Crystal	Symmetry	Case	Method	Remark	Result
amorphous In-Ga-Zn oxide (In:Ga:Zn = 3:2:1)	-	O atom (bonded to 2 In and 2 Ga; to 1 In and 2 Ga without the defect; 3.78 Å from the defect) at an O vacancy with one H 3.5 Å away (charge -1; as H on metal; the missing O was bonded to 1 Ga and 3 Zn; the metals nearest to the vacant site are Zn at 1.5 Å, Ga at 1.7 Å, Zn at 2.0 Å, In at 3.3 Å and Ga at 3.5 Å)	LAK on r2SCAN geometries	such values missed their lab check; a learned potential made the glass; metals trap two of the electrons, and in HSE06 such forms are almost never as stable as charge +1	quadrupole coupling C_Q of ¹⁷O 3.15 MHz
ruthenium metal	P63/mmc, hexagonal	ordered alloy with Sc substituting for 1 of 16 Ru atoms, charge-neutral Ru15Sc cell with P-6m2 symmetry	r2SCAN meta-GGA	good to about 1 Å³	volume change per Sc atom (from the pure host) 4.9 Å³
amorphous In-Ga-O with In:Ga = 1:2	-	In atom (with a share of the trapped electrons; neighbours O at 2.19, 2.21, 2.26, 2.29 and 2.44 Å; nearest metal Ga at 2.58 Å; 2.74 Å from the defect) at interstitial H (charge -1; as a hydroxyl; nearest metals Ga at 2.4 Å, In at 2.7 Å, Ga at 2.8 Å, Ga at 3.1 Å and Ga at 3.2 Å)	HSE06 ΔSCF on r2SCAN geometries	not checked against measurements; a learned potential made the glass; metals trap two of the electrons, and in HSE06 such forms are almost never as stable as charge +1; includes a lasting rearrangement of the glass; without the cell's charged background, about 0.2 eV higher per unit of positive charge	core-level In 3d binding-energy shift (relative to its element's mean in the defect-free film) -0.49 eV
amorphous indium gallium zinc oxide with an atomic ratio of In:Ga:Zn = 10:1:1	-	In atom (bonded to 5 O; 3.82 Å from the defect) at an O vacancy holding one H (charge +1; as H on metal; the missing O was bonded to 2 In and 1 Ga; nearest metals In at 1.8 Å, In at 2.2 Å, Ga at 2.8 Å, In at 3.2 Å and In at 3.6 Å)	HSE06 on r2SCAN geometries	such values missed their lab check, which had only other elements; a learned potential made the glass	quadrupole coupling C_Q of ¹¹⁵In -208 MHz